According to optB88-vdW//r2SCAN+rVV10, the reaction Hf(NMe2)4 → Hf(NMe2)3* + NMe2* (Hf(NMe2)4 = tetrakis(dimethylamido)hafnium) at a full inhibitor layer of thiophene (bound by thiophene → C4H4S*; 2.7 per nm²) on clean (110) surface of tungsten (1.48 nm² surface unit cell) (remark: not checked against measurements) has a transition-state energy (relative to the separated reactants) of 0.49 eV, an activation barrier (from the adsorbed state) of 1.63 eV and a shift of the transition-state energy by the inhibitor (inhibited less uninhibited surface, each at its best site) of 3.45 eV.
According to rev-vdW-DF2//r2SCAN+rVV10, the reaction [C4H12NSi]* + Ru(acac)2(CO)2 → [C4H12NSi]Ru(acac)2(CO)* + CO (Ru(acac)2(CO)2 = bis(acetylacetonato)dicarbonylruthenium) at a full inhibitor layer of bis(dimethylamino)dimethylsilane (bound by SiMe2(NMe2)2 + H* → SiC4H12N* + C2H7N; 2.1 per nm²) on amorphous SiO2 with 4.1 OH per nm² (1.45 nm² cell) (remark: not checked against measurements; one patch of a glass that a learned potential made; the slab has a lower form) has a transition-state energy (relative to the separated reactants) of 1.58 eV, an activation barrier (from the adsorbed state) of 2.32 eV, a reaction energy (from the separated reactants to the adsorbed products) of 0.33 eV and a reaction energy (from the separated reactants to the separated products) of 0.50 eV.
According to optB88-vdW//r2SCAN+rVV10, the reaction CoCp(CO)2 → C7H4CoO2* + H* (by C-H scission; CoCp(CO)2 = dicarbonyl(cyclopentadienyl)cobalt) at a full inhibitor layer of butanethiol (bound by BuSH → C4H9S* + ½ H2; 5.7 per nm²) on clean (0001) surface of ruthenium (1.57 nm² surface unit cell) (remark: not checked against measurements; a higher saddle may lie on the way; an unconfirmed saddle; the inhibitors move aside, over an unknown barrier) has a transition-state energy (relative to the separated reactants) of 2.72 eV, an activation barrier (from the adsorbed state) of 3.24 eV and a shift of the transition-state energy by the inhibitor (inhibited less uninhibited surface, each at its best site) of 5.14 eV.
At the optB88-vdW//r2SCAN+rVV10 level, the reaction N-H* + MoO2Cl2 → N-MoO2Cl* + HCl at a full inhibitor layer of methanesulfonic acid (bound by MeSO3H + NH2* → CH3SO3* + NH3; 3.4 per nm²), less one molecule per cell, on amorphous Si3N4 with 4.3 NH2 and 4.3 NH per nm² (1.16 nm² cell) (remark: not checked against measurements; its edge-sharing tetrahedra may be unusually reactive; one patch of a glass that a learned potential made; the slab has a lower form) shows a transition-state energy (relative to the separated reactants) of 0.48 eV, an activation barrier (from the adsorbed state) of 1.60 eV, a reaction energy (from the separated reactants to the adsorbed products) of -0.23 eV and a reaction energy (from the separated reactants to the separated products) of 0.14 eV.
At the HSE06-D3(BJ)//r2SCAN+rVV10 level, the reaction O-[C6H11]* + HfCp(NMe2)3 → O-Hf(C5H5)(NMe2)2* + [C6H11]NMe2 (HfCp(NMe2)3 = (cyclopentadienyl)tris(dimethylamido)hafnium) at a full inhibitor layer of 3-hexyne (bound by hexyne + H* → C6H11*; 2.5 per nm²), less one molecule per cell, on a-HfO$_2$ with an OH site density of 6.7 sites/nm² (1.19 nm² surface unit cell) (remark: not checked against measurements; an unconfirmed saddle; one patch of a glass that a learned potential made) shows a transition-state energy (relative to the separated reactants) of 0.65 eV and an activation barrier (from the adsorbed state) of 1.88 eV.
At the optB88-vdW//r2SCAN+rVV10 level, the reaction N-H* + RuO4 → N* and (RuO4·H)* on NH-terminated TiN(111) (a full NH monolayer on the sites of the next N layer) (0.93 nm² surface unit cell) (remark: r2SCAN+rVV10 missed its lab check on barriers) shows a transition-state energy (relative to the separated reactants) of -1.89 eV.
At the r2SCAN+rVV10 level, the reaction Si-C + H2O → Si-OH + H-C of one molecule with one Si-C bond in amorphous Si$_{36}$N$_{22}$C$_{28}$H$_{54}$ (SiCN:H, [H] = 39 at.%) (site selected as typical, Si–C distance 1.9 Å, first shell of 1 N and 3 C for the attacked Si, 1 H and 3 Si for the leaving C, Si–C–neighbor angles 104°, 110°, 121°) (remark: barely checked against measurements; the glass is a bond-switching model; probably about 0.2 eV too low, to judge by coupled cluster on molecules) shows a transition-state energy (relative to the free gas and the empty glass) of 2.09 eV and an activation barrier (from the molecule's lowest state beside the bond) of 2.09 eV.
According to rev-vdW-DF2//r2SCAN+rVV10, the reaction MoCl5 → MoCl4* + Cl* at a full inhibitor layer of (dimethylamino)dimethyl(octyl)silane (bound by SiMe2(nOct)(NMe2) + H* → SiC10H23* + C2H7N; 2.7 per nm²), less one molecule per cell, on a-Al$_2$O$_3$ with an OH site density of 7.2 sites/nm² (1.11 nm² surface unit cell) (remark: not checked against measurements; energies may be too low, as the slab itself rearranged; from a constrained structure, not a true saddle; one patch of a glass that a learned potential made; the slab has a lower form; the top may be a constrained point on the way into the layer) has a transition-state energy (relative to the separated reactants) of -0.47 eV and a shift of the transition-state energy by the inhibitor (inhibited less uninhibited surface, each at its best site) of 0.95 eV.